First-principles data

With SevenNet-0 (machine-learned potential), we obtain for the Sc2In2AlN5 (010) surface [Imm2, no. 44] (6.8 Å thick layer) a γ_surf of 0.66 J/m2.
With MACE-MPA-0 (machine-learned potential), we obtain for the FePd (10-10) surface [P63/mmc, no. 194] (4.6 Å thick layer) a γ_surf of 1.39 J/m2.
With LDA, we obtain for the AlBAsSb (11-20) surface [R3m, no. 160] (3.9 Å thick layer) (remark: doubtful: it includes the strain energy of another functional's geometry) a γ_surf of 0.33 J/m2.
Calculations on the PtSeTe (11-20) surface [P3m1, no. 156] (7.9 Å thick layer) with PBEsol yield a γ_surf of 1.00 J/m2.
Calculations on the Zr2Ta3 (0001) surface [R-3m, no. 166] (9.8 Å thick layer) with SevenNet-0 (machine-learned potential) yield a γ_surf of 1.81 J/m2.
Calculations on the Ni2InSb (100) surface [Pmn21, no. 31] (5.7 Å thick layer) with AM05 yield a γ_surf of 1.36 J/m2.
Calculations on the (010) surface of MoFeAl6 [C2/m] (5.5 Å film) with SevenNet-l3i5 (machine-learned potential) yield a γ_surf of 1.47 J/m2.
Calculations on the (11-20) surface of MnVC2 [P-6m2] (4.0 Å film) with PET-OMat-S (machine-learned potential) yield a γ_surf of 3.05 J/m2.
With r²SCAN, we obtain for the Rh2O3(II)-type In2O3 (010) surface (8.3 Å thick layer) a γ_surf of 1.57 J/m2.
Calculations on the (11-20) surface of NaTiAsCl [R3m] (3.5 Å film) with PET-MAD-S 1.6 (machine-learned potential) yield a γ_surf of 0.42 J/m2.
Calculations on the HfTaCN (11-20) surface [R3m, no. 160] (6.3 Å thick layer) with rev-vdW-DF2 (remark: doubtful: it includes the strain energy of another functional's geometry) yield a γ_surf of 3.45 J/m2.
With PET-OMAD-S (machine-learned potential), we obtain for the (110) surface of tetragonal LaC2 [I4/mmm] (16.8 Å film) a γ_surf of 0.33 J/m2.